Computed values

ZrRh3Zn2 [P-3m1]
functional: HSE12s
electronic density of states near the Fermi level (within about 0.4 eV): 0.281 states/eV per atom

Y2HfPt3Si4 [P-4m2], Ni replacing Pt (8-fold site), sublattice concentration 1/9
functional: HSE06
electronic density of states near the Fermi level (within about 0.4 eV): 0.268 states/eV per atom

NbIrCo4 [F-43m]
functional: HISS
electronic density of states near the Fermi level (within about 0.4 eV): 0.475 states/eV per atom
spin polarisation near the Fermi level: -34.19 %
maximum local spin moment: 2.127 Bohr magnetons

CaPdNi3B [P6/mmm], C replacing B, sublattice concentration 1/6
functional: r2SCAN+rVV10+SOC
electronic density of states near the Fermi level (within about 0.4 eV): 0.510 states/eV per atom

Fr2VBr6 [Fm-3m], Fe replacing vanadium, sublattice concentration 1/4
functional: PBEsol
electronic density of states near the Fermi level (within about 0.4 eV): 0.477 states/eV per atom
spin polarisation near the Fermi level: 48.80 %
total magnetic moment per cell: 4.867 Bohr magnetons
maximum local spin moment: 1.859 Bohr magnetons

Ti3Mo2Ni [P4/mmm], Zr substituting for Ti (14-fold site), 8.33% Zr
functional: HSE06
electronic density of states near the Fermi level (within about 0.4 eV): 0.832 states/eV per atom

URhAl [P-62m], Ru replacing Rh (next to 6 Al and 3 U), x_Ru = 11.1%
functional: PBEsol+SOC
electronic density of states near the Fermi level (within about 0.4 eV): 1.710 states/eV per atom
total magnetic moment per cell: 12.83 Bohr magnetons
maximum local spin moment: 1.399 Bohr magnetons
maximum on-site orbital magnetic moment (absolute value): 1.493 Bohr magnetons

Ni2Cu5Al [Pbam]
functional: HSE06
electronic density of states near the Fermi level (within about 0.4 eV): 0.240 states/eV per atom

USeTe [Pnma]
functional: LDA
electronic density of states near the Fermi level (within about 0.4 eV): 2.230 states/eV per atom
spin polarisation near the Fermi level: 91.02 %
maximum local spin moment: 1.896 Bohr magnetons

V16ON [Cmmm]
functional: LDA
electronic density of states near the Fermi level (within about 0.4 eV): 0.997 states/eV per atom

Hf3S2SeTe3 [Cm], neutral Te antisite on the S site (site 2 of 2), cell size N_atoms = 27
functional: r2SCAN+D3(BJ)
electronic density of states near the Fermi level (within about 0.4 eV): 0.140 states/eV per atom

CaTi2Ir2 [I4/mmm], neutral Ir self-interstitial, cell size N_atoms = 25
functional: r2SCAN
electronic density of states near the Fermi level (within about 0.4 eV): 0.593 states/eV per atom

TiNbWN3 [P3m1], neutral vacancy on the N sublattice (next to 3 Nb and 3 W), cell size N_atoms = 24
functional: BEEF-vdW
electronic density of states near the Fermi level (within about 0.4 eV): 0.507 states/eV per atom

PtGaSi [P4/nmm], neutral Si antisite on the Ga site, cell size N_atoms = 24
functional: r2SCAN
electronic density of states near the Fermi level (within about 0.4 eV): 0.274 states/eV per atom

TaIrSi [Pnma], Hf replacing Ta, x_Hf = 25%
functional: HISS
electronic density of states near the Fermi level (within about 0.4 eV): 0.252 states/eV per atom

HfRuRhIn [F-43m], neutral Ru antisite on the Hf site, cell size N_atoms = 32
functional: r2SCAN
remark: doubtful: the average over energy may be far from the value at the Fermi level itself, and can even change the other way
electronic density of states near the Fermi level (within about 0.4 eV): 0.373 states/eV per atom

half-Heusler TmNiSb
functional: PBEsol
electronic density of states near the Fermi level (within about 0.4 eV): 2.524 states/eV per atom
spin polarisation near the Fermi level: -81.35 %
maximum local spin moment: 1.519 Bohr magnetons

Ag4Cu5 [P3m1], Mg replacing Ag (site 2 of 4), x_Mg = 6.25%
functional: r2SCAN
electronic density of states near the Fermi level (within about 0.4 eV): 0.272 states/eV per atom

MgSc2Sn [P4/mmm]
functional: MS-B86bl
electronic density of states near the Fermi level (within about 0.4 eV): 0.926 states/eV per atom

Ca2LaAl9 [R-3m], Hf substituting for Ca, 1 in 8
functional: PBEsol
electronic density of states near the Fermi level (within about 0.4 eV): 0.452 states/eV per atom

SrLaPt2P2 [P63/mmc]
functional: HISS
electronic density of states near the Fermi level (within about 0.4 eV): 0.202 states/eV per atom

Ag2Cu [P4/mmm], neutral interstitial N, cell size N_atoms = 24
functional: PBEsol
electronic density of states near the Fermi level (within about 0.4 eV): 0.310 states/eV per atom

Fe9CoPt2 [P4/mmm], Ru replacing Fe (site 1 of 4), sublattice concentration 1/18
functional: r2SCAN
remark: doubtful: it relaxed to a cell whose proportions differ from the given one's by over 8%
electronic density of states near the Fermi level (within about 0.4 eV): 0.565 states/eV per atom
spin polarisation near the Fermi level: -50.34 %
total magnetic moment per cell: 56.49 Bohr magnetons
maximum local spin moment: 3.120 Bohr magnetons

TaWS2Se2, neutral vacancy on the S sublattice (next to 2 Ta and 1 W) in a sheet, cell size N_atoms = 36
functional: r2SCAN+SOC
remark: doubtful: the average over energy may be far from the value at the Fermi level itself, and can even change the other way
electronic density of states near the Fermi level (within about 0.4 eV): 0.298 states/eV per atom

Ti10Zn8AlGa [I4/mmm]
functional: r2SCAN
electronic density of states near the Fermi level (within about 0.4 eV): 0.898 states/eV per atom
mixing enthalpy with respect to P4/mmm Ti5Zn4Al and P4/mmm Ti5Zn4Ga: 17.05 meV atom⁻¹

Cu11In9 [P2/m], Cd substituting for In (site 1 of 5), 1 in 18
functional: PBEsol
electronic density of states near the Fermi level (within about 0.4 eV): 0.255 states/eV per atom

In4N3P [P3m1], neutral vacancy on the In sublattice (site 2 of 4), cell size N_atoms = 32
functional: SG4
electronic density of states near the Fermi level (within about 0.4 eV): 0.248 states/eV per atom

Mg2PdNi [P4/mmm]
functional: r2SCAN+SOC
electronic density of states near the Fermi level (within about 0.4 eV): 0.356 states/eV per atom

Co4GaAl3 [Pmmm], Ge substituting for Al (site 2 of 2), 1 in 12
functional: HSE06
electronic density of states near the Fermi level (within about 0.4 eV): 0.360 states/eV per atom

ZrNiGe2 [P4/nmm], Hf replacing Zr, sublattice concentration 1/8
functional: r2SCAN
electronic density of states near the Fermi level (within about 0.4 eV): 0.618 states/eV per atom

cubic perovskite BaMoO3 [Pm-3m], Te replacing Mo, sublattice concentration 1/8
functional: HSE06
electronic density of states near the Fermi level (within about 0.4 eV): 0.239 states/eV per atom

Mo3VTe8 [Imm2], neutral vacancy on the Mo sublattice (site 2 of 2), cell size N_atoms = 24
functional: r2SCAN+rVV10
electronic density of states near the Fermi level (within about 0.4 eV): 0.427 states/eV per atom
spin polarisation near the Fermi level: 23.71 %
total magnetic moment per cell: 2.623 Bohr magnetons
maximum local spin moment: 1.279 Bohr magnetons